Computed values

amorphous MoO3 with 4.1 OH per nm² (a model of molybdenum's native oxide), HfCl4 adsorbed on a full inhibitor layer of (dimethylamino)trimethylsilane (bound by SiMe3(NMe2) + H* → SiC3H9* + C2H7N; 2.7 per nm²), less one molecule per cell,, 1.46 nm² cell / r2SCAN+rVV10 (remark: one patch of a glass that a learned potential made) / shortest distance from the molecule's Hf to the surface's O: 2.19 Å / height of the precursor's Hf above the undisturbed layer's top heavy atom: -1.5 Å / net Bader charge of the adsorbed molecule: -0.04 e
TiN(111) terminated by a full O overlayer where the next N plane would sit, with one H per three O, HfCl4 adsorbed, 0.93 nm² surface unit cell / r2SCAN+rVV10 (remark: includes a surface proton's move) / shortest distance from the molecule's Hf to the surface's O: 2.01 Å / shortest distance from the molecule's Cl to the surface's H: 1.93 Å / elongation of the molecule's most stretched Hf-Cl bond on adsorption: 6 % / net Bader charge of the adsorbed molecule: -0.05 e
amorphous SiO2 with 4.1 OH/nm², trichloro(cyclopentadienyl)hafnium adsorbed, 1.45 nm² surface unit cell / r2SCAN+rVV10 (remark: one patch of a glass that a learned potential made; the slab has a lower form) / shortest distance from the molecule's Hf to the surface's O: 2.35 Å / shortest distance from the molecule's Cl to the surface's H: 2.23 Å / elongation of the molecule's most stretched Hf-Cl bond on adsorption: 6 % / net Bader charge of the adsorbed molecule: -0.01 e
monoclinic HfO2(-111) hydroxylated to 2.3 OH/nm² at terminal sites and 2.3 OH/nm² at bridging sites, HfCl4 adsorbed, 1.31 nm² surface unit cell / r2SCAN+rVV10 / shortest distance from the molecule's Hf to the surface's O: 2.08 Å / shortest distance from the molecule's Cl to the surface's Hf: 2.58 Å / shortest distance from the molecule's Cl to the surface's H: 2.01 Å / elongation of the molecule's most stretched Hf-Cl bond on adsorption: 11 % / net Bader charge of the adsorbed molecule: -0.10 e